We ran DFT (PBE) on Ti2PBr (11-20) in P-6m2, #187 (6.7 Å slab) and found that its surface formation energy is 1.14 J m⁻².

We ran r2SCAN+D3(BJ) on a 2D sheet of Nb2SeS3Br4 in Cm, #8 (3-layer-thick film) and found that its calculated smallest direct gap is 1.515 eV.

When AgCuIn4 in I422, #97 is calculated with PET-OMat-S (machine-learned potential), the ΔEf is 0.01 eV per atom.

We ran SevenNet-l3i5 (machine-learned potential) on Ti2GaSi in Pmc21, #26 and found that its ΔEf is -0.60 eV per atom.

We ran DFT (PBE) on Ta2NbW3 in Pm, #6 and found that its unit cell dimension a is 3.225 Å, its b lattice parameter is 4.606 Å, its unit cell dimension c is 7.050 Å, its theoretical density is 16.39 g/cm3, its mean NN distance is 2.756 Å and its mean interatomic distance between niobium and its 8 nearest neighbouring atoms is 2.810 Å.

We ran DFT-LDA on a 2D sheet of germanane (GeH) in P-3m1, #164 (2-layer-thick film) and found that its IP is 5.00 eV.

We ran r2SCAN meta-GGA on InAl2Sb3 (11-20) in P3m1, #156 (4.4 Å slab) and found that its calculated smallest direct gap is 1.706 eV.

When GaAl2N3 (11-20) in P-3m1, #164 (7.3 Å slab) is calculated with DFT (PBEsol), the CBM depth below vacuum is 4.36 eV.

We ran PET-MAD-S 1.6 (machine-learned potential) on Au (111) (11.8 Å slab) and found that its surface formation energy is 0.83 J m⁻². When Au (Fm-3m) is measured, the mean surface energy is 1.39 J/m² (polycrystal).

We ran rVV10 on TiOCl in Pmmn, #59 and found that its ΔEf is -2.50 eV per atom. Measurements on it find a formation enthalpy of -184.2 kcal/mol (298 K).

When InAl4As4Sb (010) in Imm2, #44 (6.2 Å slab) is calculated with DFT-LDA, the work function Φ is 5.21 eV.

When HfTiGeSi3 (100) in C2, #5 (8.6 Å slab) is calculated with r2SCAN+D3(BJ)-ATM, the surface formation energy is 1.88 J m⁻².